Calculations on CuCaLiSiS4 [Pc, #7] with r²SCAN yield a static dielectric constant of 9.2.
With r²SCAN, we obtain for the (0001) surface plane of magnesium palladium oxide MgPd3O7 [R-3, #148] a surface energy of 0.28 J/m².
Calculations on the (01-11) GaZn3O3N surface [P3m1, #156] with r²SCAN yield a surface energy of 1.71 J/m².
With Boltzmann equation in r2SCAN+U, we obtain for the lutetium molybdenum oxide Lu2MoO6 [C2/c, #15] (temperature: 300) a mean lattice thermal conductivity in r2SCAN+U at 300 K of 2.73 W/(m K), a lattice thermal conductivity in its worst direction at 300 K by the Boltzmann equation in r2SCAN+U of 2.36 W/(m K), a ratio of the best direction's lattice thermal conductivity to the worst's at 300 K by the Boltzmann equation in r2SCAN+U of 1.40, a mean width of the phonons, as a share of their frequency, in r2SCAN+U at 300 K of 2.5 % and a share of the lattice thermal conductivity that is tunnelling between modes at 300 K by the Boltzmann equation in r2SCAN+U of 20.23 %.
With r2SCAN+rVV10, we obtain for the indium zirconium selenide InZrSe3 [P-3m1, #164] a net magnetic moment of 0.00 μB per atom.
Calculations on the protactinium technetium germanide PaTcGe [P-62m, #189] with r²SCAN yield a net magnetic moment of 0.00 μB per atom.
With r2SCAN+rVV10, we obtain for SrHf3S6 [C2/m] a least plasma energy over polarisations of 1.10 eV, a ratio of the second-greatest to the greatest of the three principal plasma energies of 1, a share of sunlight that a flat surface absorbs of 62 %, a transmittance of daylight through a film 10 nm thick of 91 %, a plasmonic quality −ε1/ε2 at 633 nm of 0.00 and a reflectance at 633 nm of 9 %.
Calculations on the magnesium antimonide MgSb2 [I4_122, #98] (temperature: 900, bands: hse06, carriers: electrons, doping: 19) with perturbation theory (r2SCAN) yield an electronic permittivity, as AMSET was given it of 13.8.
Calculations on the lithium indium antimonide LiInSb4 [Pnma, #62] (temperature: 600, bands: hse06, carriers: electrons, doping: 19) with perturbation theory (r2SCAN) yield an electronic permittivity, as AMSET was given it of 13.9.
With r²SCAN, we obtain for NbCaO2N [Pmc2_1, #26] (remark: without LO-TO splitting) a highest zone-center phonon frequency of 934 cm⁻¹.
Calculations on the magnesium zinc arsenide MgZn2As2 [P-3m1, #164] with r2SCAN+rVV10 yield a bulk modulus of 72 GPa.
With r²SCAN, we obtain for the (103) surface of ScAsS [Pnma] a surface energy of 0.72 J/m².
With HSE, we obtain for ZnGa4P4S [R3m] a complexity factor of the electrons in HSE06 of 9.1, an electron mass in HSE06, in the lightest direction of 0.31 mₑ, an electron mass in HSE06, in the heaviest direction of 0.79 mₑ, a least vertical distance from the electrons' band to the next, near its edge, in HSE06 of 0.10 eV, an assured complexity factor of the electrons in HSE06 of 6.2 and an assured density-of-states mass of the electrons in HSE06 of 1.04 mₑ.
Calculations on Al3ZnAs3Se [Pmn2_1, #31] with HSEsol yield a calculated band gap of 2.32 eV.
With phonons alone in r2SCAN, at 300 K, we obtain for tetragonal Mo5Si3 [I4/mcm, #140] a mean free path of electrons at 300 K in r2SCAN of 4.0 nm.
Calculations on Ge3SiTe6 [R3] (temperature: 600, bands: hse06, carriers: electrons, doping: 19) with strained cells' levels (r2SCAN, without spin-orbit coupling) yield an electrons' deformation potential of 0.7 eV.
With r2SCAN+U, we obtain for AlCr2V3O12 [C2/m] a largest atomic moment of 2.29 μB, a magnetisation of 0.00 T and a lead of parallel spins over the best other order of -1 meV per magnetic atom.
Calculations on Ag2SiTe3 [Cc, #9] with r²SCAN yield a net magnetic moment of 0.00 μB per atom.
With r²SCAN, we obtain for PbSnGeTe3 [Cm] a formation energy of -0.25 eV per atom.
With r²SCAN, we obtain for CsSbP2O7 [C2] a formation energy of -2.17 eV per atom.
With r2SCAN+rVV10, we obtain for the (11-4) surface plane of zinc cobalt selenide ZnCo2Se4 [C2/m, #12] (nonmagnetic calculation) a work function of 5.24 eV.
With r²SCAN, we obtain for the gold rhodium sulfide AuRhS2 [Pmmm, #47] a shear modulus of 23 GPa and a Young's modulus of 65 GPa.
With r2SCAN+U, we obtain for MgNiTiO(PO4)2 [Pnma] a shear modulus of 39 GPa and a Young's modulus of 93 GPa.
With Boltzmann transport with scattering in proportion to the density of states (r2SCAN's bands fitted to HSE06's, with spin-orbit coupling), we obtain for the bismuth copper telluride BiCuTe2 [R3m, #160] (temperature: 300, bands: hse06) a Seebeck coefficient without doping at 300 K, with scattering in proportion to the density of states of -90 μV/K.